DFT results

crystal & system & method & remark & result \\
\hline
Si3≡C• dangling bond near the Al$_2$O$_3$/4H-SiC(0001) interface & 0.9 Å into the 4H-SiC from interface 2, the C face, (000-1), of 4H-SiC against Al2O3, total charge 0, reaction: C• + H2 → C-H + H & HSE06 & one path at one site in one model; the released atom ends up bonded, not free; the products have a lower arrangement; this method missed its lab check & reverse barrier 0.36 eV; reaction energy (final less initial state) -0.33 eV \\
isolated neutral He–Ar atom pair & lowest electronic state found, relative to the separate atoms & scalar-relativistic MP2 & the same calculation in r2SCAN missed its lab check on noble gases' repulsion below 80 eV & interaction energy (0.25 Å apart) 623.2 eV; interaction energy (0.3 Å apart) 440.4 eV; interaction energy (0.35 Å apart) 317.6 eV; interaction energy (0.4 Å apart) 232.2 eV; interaction energy (0.45 Å apart) 172.0 eV; interaction energy (0.5 Å apart) 129.3 eV \\
F-Si(100) surface (2×1, 1 F on each dimer atom) & etch step (*Si)2SiF2 + H2O(g) → (*Si)SiF2(OH) + *SiH (H2O breaking the Si-Si back bond; once the site has reacted with 1 F2), 1.18 nm² cell & HSE06-D3(BJ)//r²SCAN+rVV10 with a ωB97M-V cluster correction & not checked against measurements & adsorption energy before reaction (negative if bound) -0.50 eV; reaction energy (from the separated reactants to the product) -1.09 eV \\
the reaction Ir(C2H4)(Cp)* → Ir(C2H4)* + (Cp)* on Ir(111) & - & harmonic transition-state theory on r²SCAN+rVV10//rev-vdW-DF2 & the same calculation in rev-vdW-DF2 missed its lab check on barriers; the barrier may be far too high, as the path may not begin at the reactant's lowest pose; DFT didn't follow the whole path & log10 of the forward rate constant in s⁻¹ (200 °C) 3.8; log10 of the forward rate constant in s⁻¹ (300 °C) 5.4; log10 of the forward rate constant in s⁻¹ (400 °C) 6.5; log10 of the backward rate constant in s⁻¹ (300 °C, per site at unit coverages) 1.3 \\
antiparallel bilayer PtSe$_2$ with AbC AcB stacking & at -4% biaxial strain, sites lettered from the bottom, anions in capitals & HSE06 on r²SCAN+rVV10 geometries & not checked against measurements & valence band maximum relative to the vacuum above (at Γ) -5.593 eV; share of the valence band maximum on layer 1 from the bottom 79 %; share of the valence band maximum on layer 2 from the bottom 21 %; conduction band minimum relative to the vacuum above (at 0.73 of the way from Γ to K) -4.295 eV; share of the conduction band minimum on layer 1 from the bottom 36 %; share of the conduction band minimum on layer 2 from the bottom 64 % \\
ligand dissociation over Al-terminated Al$_3$Ti(110) (*Ti(CH$_3$CH(CH$_3$)O) → *Ti + *CH$_3$CH(CH$_3$)O) & - & optB88-vdW//rev-vdW-DF2 & the same calculation in rev-vdW-DF2 missed its lab check; the program warned about an electronic state & activation barrier from the adsorbed reactant 0.93 eV \\
the gas-phase dissociative electron attachment e⁻ + TeH(NCO) → Te(NCO) + H⁻ & - & PBE0-D3(BJ)//ωB97X-D3(BJ) & not checked against measurements & thermochemical threshold energy at 0 K 1.92 eV \\
isolated neutral V–Sr atom pair & lowest electronic state found, relative to the separate atoms & scalar-relativistic MP2 & not checked against measurements & interaction energy (1.6 Å apart) 9.355 eV; interaction energy (2.4 Å apart) 0.672 eV \\
gas-phase bond cleavage in BH(NH$_2$)⁻ yielding B(NH$_2$) + H⁻ & - & ωB97M-V//ωB97X-D3(BJ) & not checked against measurements; more diffuse functions might bind the anion more; the ion is at best metastable & dissociation energy at 0 K 1.98 eV \\
near-surface N out-diffusion in Ru(10$\bar{1}$0) & 1.4 N atoms/nm², from its most stable site up to 2.15 Å deep to that on the surface & r²SCAN+rVV10 on rescaled rev-vdW-DF2 geometries & - & overall barrier (without zero-point energy) 0.01 eV \\
underdense amorphous InGaZnO$_4$ of density 4.75 g/cm³ & O atom (bonded to 2 Ga and 1 Zn; 2.70 Å from the defect) at interstitial H (charge -1; as H on metal; nearest metals Ga at 1.6 Å, Ga at 2.0 Å, Ga at 2.8 Å, Zn at 3.3 Å and In at 3.4 Å) & HSE06 on r²SCAN geometries & such values missed their lab check; a learned potential made the glass; usually not the lowest form at this charge & quadrupole coupling C_Q of ¹⁷O 4.59 MHz \\
Ru in place of one Al atom 2.8 Å below the Al-terminated RuAl(100) surface & - & BEEF-vdW on rescaled rev-vdW-DF2 geometries & the same calculation in rev-vdW-DF2 missed its lab check on pure metals; magnetic, but relaxed without spin & substitution energy (Ru taken from solid Ru, Al returned to solid Al) 2.32 eV \\